## monoclinic TlPuSbO6 (space group Cm)
r2SCAN meta-GGA results
electron band mass: 11.00 m_e

## triclinic C16H16ClN3O4 (space group P-1)
r2SCAN+rVV10 results
electron band mass: 49.00 m_e

## orthorhombic Ho(SO4)F (space group Pnma)
r2SCAN meta-GGA results
electron band mass: 1.40 m_e

## monoclinic CaAu2GeSe2S2 (space group C2)
r2SCAN+rVV10 results
electron band mass: 0.32 m_e

## monoclinic ordered Hf0.5Zr0.5O2 (space group P21)
r2SCAN meta-GGA results
electron band mass: 2.60 m_e

## tetragonal LiTl2PdF6 (space group I4/mmm)
r2SCAN meta-GGA results
electron band mass: 2.30 m_e

## orthorhombic K4SrSi3O9 (space group Ama2)
r2SCAN meta-GGA results
electron band mass: 0.49 m_e

## triclinic Na2Ag3F8 (space group P-1)
r2SCAN meta-GGA results
electron band mass: 10.00 m_e

## Lu3Au3Sb4 (space group I-43d)
r2SCAN meta-GGA results
electron band mass: 0.26 m_e

## orthorhombic Pb2Cu3O2(NO3)2(SeO3)2 (space group Cmc21)
r2SCAN+rVV10 results
electron band mass: 2.40 m_e

## Li2CaSnF8 (space group I-4)
r2SCAN meta-GGA results
electron band mass: 0.93 m_e

## NbVF6 (space group P-1)
r2SCAN+U results
electron band mass: 9.40 m_e

## orthorhombic Ag3(PF6)F2 (space group C222)
r2SCAN+rVV10 results
electron band mass: 0.79 m_e

## BaMg2Se3 (space group Immm)
r2SCAN+rVV10 results
electron band mass: 0.44 m_e

## triclinic Gd2MgCrO6 (space group P-1)
r2SCAN+U results
electron band mass: 3.40 m_e

## monoclinic SrCa7Mn5Ti3O24 (space group Cm)
r2SCAN+U results
electron band mass: 0.69 m_e

## Tl2CdGeS4 (space group I-42m)
r2SCAN+rVV10 results
electron band mass: 0.48 m_e

## triclinic C7H8CuIN2O (space group P-1)
r2SCAN+rVV10 results
electron band mass: 3.30 m_e

## V3O2F6 (space group P-1)
r2SCAN+U results
electron band mass: 2.60 m_e

## trigonal BaSr2Bi2 (space group P-3m1)
r2SCAN+rVV10 results
electron band mass: 0.59 m_e

## rhombohedral NaAg2ScBr6 (space group R3)
r2SCAN+rVV10 results
electron band mass: 4.50 m_e

## AgZr2(PO4)3 (space group R-3c)
r2SCAN meta-GGA results
electron band mass: 4.90 m_e

## orthorhombic Cd2ZnSe3 (space group Imm2)
r2SCAN+rVV10 results
electron band mass: 0.11 m_e

## tetragonal Ac2ZnTiO6 (space group P4mm)
r2SCAN meta-GGA results
electron band mass: 3.30 m_e

## orthorhombic ordered Ge0.5Si0.5F3 (space group Fmmm)
r2SCAN+rVV10 results
electron band mass: 2.10 m_e

## tetragonal C3H2O4 (space group P41212)
r2SCAN+rVV10 results
electron band mass: 13.00 m_e

## HoI2Br (space group C2/m)
r2SCAN+rVV10 results
electron band mass: 1.10 m_e

## tetragonal VO(PO4) (space group P4/nmm)
r2SCAN+rVV10 results
electron band mass: 2.60 m_e

## Bi2NiMnO6 (space group P21/c)
r2SCAN+U results
electron band mass: 0.73 m_e

## triclinic C16H11Cl2NO4 (space group P-1)
r2SCAN+rVV10 results
electron band mass: 13.00 m_e

## triclinic ordered Ga1.75Al0.25O3 (space group P-1)
r2SCAN meta-GGA results
electron band mass: 0.29 m_e

## Rb3TlI4 (space group I4/mmm)
r2SCAN+rVV10 results
electron band mass: 0.51 m_e